Computed values

SiHBr* → SiBr* + H* on the Si-terminated tetragonal MoSi2(112) surface by harmonic transition-state theory on r2SCAN+rVV10//rev-vdW-DF2 (remark: the same calculation in rev-vdW-DF2 missed its lab check on barriers; the barrier may be too low, as DFT didn't follow the whole path) => log10 of the forward rate constant in s⁻¹ at 200 °C 6.1, log10 of the forward rate constant in s⁻¹ at 300 °C 7.3, log10 of the forward rate constant in s⁻¹ at 400 °C 8.1
adsorbed CH3CHCH2 on Rh(111) by detailed balance with unit sticking on r2SCAN+rVV10//rev-vdW-DF2 (remark: the same calculation in rev-vdW-DF2 missed its lab check on binding energies; the slab's lower magnetic state isn't used) => common logarithm of the desorption rate coefficient k_des in s⁻¹ at 200 °C 1.1, common logarithm of the desorption rate coefficient k_des in s⁻¹ at 300 °C 3.8, common logarithm of the desorption rate coefficient k_des in s⁻¹ at 400 °C 5.7
α-cristobalite SiO2(101) surface with 4.9 single silanols/nm², etch step (*O)3Si(OH) + H2O(g) + NH3(g) → (*O)2Si(OH)2 + *OH + NH3(g) (H2O breaking the Si-O back bond, with NH3 as the proton's relay), 1.63 nm² slab model by HSE06-D3(BJ)//r2SCAN+rVV10 with a ωB97M-V cluster correction (remark: r2SCAN+rVV10 missed its lab check on barriers; a better way to the gas may need less) => overall energy barrier (largest increase from any state to a subsequent one, including desorption) 1.47 eV
clean α-Al2O3(0001), C atom (bonded to 3 H and N; one of 2 alike) of intact adsorbed HNMe2, surface coverage 0.73 nm⁻² by HSE06 ΔSCF on r2SCAN+rVV10 geometries => C 1s binding energy (referenced to the vacuum level of the adsorbate-free surface, calibrated to one measured line) 291.75 eV
m-hafnium(IV) oxide, Te-for-O substitution, O sublattice position coordinated by 3 Hf atoms, mean separation 2.08 Å, total spin magnetization 1 μB (charge state +3), 0 μB (charge state +2), metastable state of the +3 defect by DD-r2SCAN (remark: it has rearranged away from the named sites; one charge is never the lowest (negative U); such values missed their lab check) => spectral width of the emission at T = 0 K (e⁻ capture, initial q = +3) 0.52 eV
gas-phase dissociative electron attachment e⁻ + GeMe(OH)2 → GeMe(OH)⁻ + OH by ωB97M-V//ωB97X-D3(BJ) (remark: not checked against measurements) => thermodynamic energy threshold E_thr at 0 K 2.44 eV
β-Si3N4(0001) with 6.0 OH and 6.0 NH per nm², reaction O-H* + Ru(chd)(CO)3 → O-Ru(CO)3(chd·H)* (Ru(chd)(CO)3 = tricarbonyl(1,3-cyclohexadiene)ruthenium), 1.50 nm² cell by ωB97M-V//r2SCAN+rVV10 (remark: not checked against measurements; the slab has a lower form) => energy change of reaction from isolated reactants to adsorbed products -0.12 eV
scandium trialuminide (Pm-3m, No. 221), random vacancies on the Sc sublattice, defect-to-lattice-site ratio 5.8:100, corresponding to 23% of the scandium positions by r2SCAN on PBEsol geometries => approximate Sc share of the projected DOS at the Fermi level 64 %, approximate Al share of the projected DOS at the Fermi level 36 %
the gas-phase dissociative electron attachment e⁻ + MoO2I → MoO2 + I⁻ by ωB97M-V//ωB97X-D3(BJ) (remark: not checked against measurements) => thermodynamic energy threshold E_thr at 0 K 0.14 eV
gas-phase proton-transfer reaction Al(CH3)2Cl + HCOOH → Al(HCOO)(CH3)2 + HCl by transition-state theory with Eckart tunneling on PW6B95-D3(BJ)//ωB97X-D3(BJ) (remark: the same calculation in ωB97M-V missed its lab check on rates; overstated, as the saddle lies below the reactants) => log10 k_HPL at 100 °C (k in cm³/molecule/s) -12.3, log10 k_HPL at 200 °C (k in cm³/molecule/s) -12.7, log10 k_HPL at 300 °C (k in cm³/molecule/s) -12.8, log10 k_HPL at 400 °C (k in cm³/molecule/s) -12.9
a-InGaO (In:Ga = 1:5), Ga atom (neighbours O at 1.88, 1.88 and 1.90 Å; H at 1.53 Å; nearest metal Ga at 2.93 Å; 1.53 Å from the defect) at interstitial H (charge -1; as H on metal; nearest metals Ga at 1.5 Å, Ga at 2.8 Å, Ga at 3.1 Å, Ga at 3.3 Å and In at 3.4 Å) by HSE06 on r2SCAN geometries (remark: such values missed their lab check; a learned potential made the glass; usually not the lowest form at this charge) => ⁷¹Ga quadrupole coupling C_Q (eQV_zz/h) -27.9 MHz, electric field gradient asymmetry parameter 0.65
bare Si(100), with buckled dimers (p(2×2)), C atom (in C3H9Si; bonded to 3 H and Si; one of 3 alike) of reacted SiMe3(OH) (split into C3H9Si (on Si) and OH (on Si)), coverage 0.85 per nm² by r2SCAN on r2SCAN+rVV10 geometries (remark: other products may be lower) => Bader atomic charge q(C) in the electronic ground state -0.69 e, Q_Bader of C (final state, incl. core-hole charge) -1.40 e, core-hole-induced increase in the adsorbate's Bader electron count (overestimates CT) 0.60, peak-to-peak variation of the initial-state carbon 1s shift among like atoms 0.14 eV